Computed values

Within DFT (r2SCAN), Ca3PuHf2N6 [C2/m] is found to have a hole mass m_h at 26 degrees from [101] of 0.24 m0, a hole effective mass along the b axis of 0.63 m0 and a hole mass m_h at 15 degrees from [10−1] of 2.8 m0.
rhombohedral Ba1 Ca1 Te2 [R3m, #160] was studied in hybrid DFT (HSE06), where its calculated band gap equals 2.28 eV.
tetragonal Ga4 Pd8 Y1 [I4/mmm, #139] was studied in DFT (r2SCAN), where its volume-normalised absorption cross-section of a small spherical particle in water over 400–700 nm equals 18 μm²/μm³ and its volume-normalised absorption cross-section of a small spherical particle in water over 700–1350 nm equals 5.2 μm²/μm³.
tetragonal Ca1 O2 S1 Sn1 [P4mm, #99] was studied in hybrid DFT (HSE06), where its calculated minimum vertical gap between the valence and conduction bands equals 1.90 eV, its calculated band gap including spin-orbit coupling equals 1.81 eV and its calculated minimum direct band gap with spin-orbit coupling equals 1.87 eV.
Within DFT (r2SCAN), BaPdPtAl2 [P4/nmm] is found to have a mean Bader effective charge Q_B of Ba of 1.24 e, a mean Bader effective charge Q_B of Pd of -1.58 e, a mean Bader effective charge Q_B of Pt of -2.77 e and a mean Bader effective charge Q_B of Al of 1.55 e.
Within DFT (r2SCAN), Ca8Ga2Al [C2/m] is found to have a total magnetic moment per atom of 0.07 μ_B/atom.
trigonal Ag1 Br6 Li1 Os1 [P-31c, #163] was studied in r2SCAN+rVV10, where its magnitude of the Os spin magnetic moment with spin-orbit coupling equals 1.06 Bohr magnetons.
Y2MgCu4Ga3 [P-4m2] was studied in DFT (r2SCAN), where its mean Bader effective charge Q_B of Y equals 1.72 e, its mean Bader effective charge Q_B of Mg equals 1.49 e, its mean Bader effective charge Q_B of Cu equals -0.87 e and its mean Bader effective charge Q_B of Ga equals -0.49 e.
Within DFT (r2SCAN), HfZrBiAs [P-6m2] is found to have an electronic density of states at the Fermi level N(E_F) of 0.26 per eV per atom.
hexagonal Fe3 Ge1 Zr2 [P6₃/mmc, #194] was studied in DFT (r2SCAN), where its bulk elastic modulus equals 136 GPa.
Within DFT (r2SCAN), cubic Cu4 Pt1 Zr1 [F-43m, #216] is found to have a real part ε_1 of the complex permittivity for 633 nm light of 19 and an Im(ε) at 633 nm of 15.
orthorhombic Cr1 S3 U1 [Pnma, #62] was studied in DFT (r2SCAN), where its magnitude of the Cr spin magnetic moment with spin-orbit coupling equals 3.12 Bohr magnetons, its magnitude of the U spin magnetic moment with spin-orbit coupling equals 2.14 Bohr magnetons and its net spin magnetic moment including spin–orbit interaction equals 5.87 μB per formula unit.
Within r2SCAN+rVV10, CrTa2Se2S4 [R3m] is found to have a 3d orbital population per Cr atom (occupied states) of 5.0, a normalized first moment of the occupied Cr 3d projected density of states about E_F of -2.04 eV, a 5d orbital population per Ta atom (occupied states) of 3.8, a 4p orbital population per Se atom (occupied states) of 4.3, a normalized first moment of the occupied Se 4p projected density of states about E_F of -2.82 eV and a 3p orbital population per S atom (occupied states) of 4.4.
tetragonal Ni1 O2 Rb3 [P4₂/mnm, #136] was studied in r2SCAN+rVV10, where its convex hull distance ΔE_hull equals 0.0 meV/atom, its E_coh equals 3.33 eV atom⁻¹ and its density ρ equals 4.11 g/cm^3.
tetragonal Am1 O5 Ra4 [I4, #79] was studied in DFT (r2SCAN), where its total magnetic moment per atom equals 0.00 μ_B/atom.
Within DFT (r2SCAN), Cu2Mg11O13 [C2/m] is found to have a 3d orbital population per Cu atom (occupied states) of 9.3, a barycentre of the filled part of the Cu 3d band referenced to the valence band edge E_v of -2.28 eV, a 2p orbital population per O atom (occupied states) of 5.5 and a barycentre of the filled part of the O 2p band referenced to the valence band edge E_v of -3.31 eV.